Computed values

formula & space group & system & experiment & method & remark & result \\
\hline
AgBiMg & #129 & - & - & rMS-RPBEl & - & formation energy -0.16 eV/atom \\
Hf2N2S & #164 & - & - & PET-MAD-S 1.6 (machine-learned potential) & - & volume 14.2 Å³/atom \\
B1 calcium oxide & - & +1.6% (111) biaxial strain, out-of-plane dimension fixed & unstrained CaO (NaCl type, Fm-3m): static permittivity 12 & DFT-r2SCAN & - & static dielectric constant 15.5 \\
Al3Cu2NiZr3 & #189 & - & - & DFT-PBEsol & - & volume 16.0 Å³/atom \\
titanium orthosilicate & #186 & - & - & MACE-MPA-0 (machine-learned potential) & - & formation energy -3.04 eV/atom \\
Y2Zr2GeSi & P4mm & - & - & DFT-PBEsol & doubtful & Drude plasma energy (in the basal plane) 3.440 eV \\
Ag4Ba3Se6Sr & #8 & - & - & PET-OMat-S (machine-learned potential) & - & volume 28.5 Å³/atom \\
CuInSiTe3Se & P1 & - & - & DFT-PBEsol & without LO-TO splitting & highest zone-center phonon frequency 362 cm-1 \\
AsLaPRh2 & #107 & - & - & DFT-PBEsol & - & resistivity times mean free path, ρλ (in the basal plane) 12.50 10⁻¹⁶ Ω m²; resistivity times mean free path, ρλ (along c) 10.77 10⁻¹⁶ Ω m²; Poisson's ratio (Hill average) 0.327; longitudinal speed of sound in a polycrystal 4.496 km/s; transverse speed of sound in a polycrystal 2.279 km/s; elastic Debye temperature 292.0 K \\
Ca2Cd3Se4Te & #8 & uniaxially strained by +2.25% along [100] & - & DFT-HSE06 & - & lattice constant a 13.41 Å; lattice constant b 5.856 Å; lattice constant c 9.327 Å; density 5.548 g/cm³; mean distance to the nearest neighbour 2.831 Å; shortest distance from Cd to its first shell of neighbours 2.739 Å \\
Ca2FeAgO6 & R-3 & - & - & DFT-r2SCAN & - & density of states within about 0.2 eV of the Fermi level 0.320 states/eV per atom; spin polarisation near the Fermi level -0.14 %; largest spin moment on one atom 2.653 μB \\
HfSe2SnTe2 & #164 & -3.6% axial strain along [0001] at fixed cross-section & - & HSE06+D3(BJ) & without LO-TO splitting & highest zone-center phonon frequency 258 cm-1 \\
Cu2InLaO4 & #164 & +3% (0001) biaxial strain, out-of-plane dimension fixed & - & DFT-r2SCAN & - & energy relative to the unstrained cell 18.98 meV/atom; mean in-plane stress, positive in tension 5.928 GPa \\
GeSSn2Te2 & #156 & - & - & PET-MAD-S 1.6 (machine-learned potential) & without LO-TO splitting & highest zone-center phonon frequency 210 cm-1 \\
CsSbSr & #129 & - & - & DFT-PBEsol & - & volume 46.3 Å³/atom \\
AgGeNS & #15 & - & - & DFT-PBEsol & - & volume 19.5 Å³/atom \\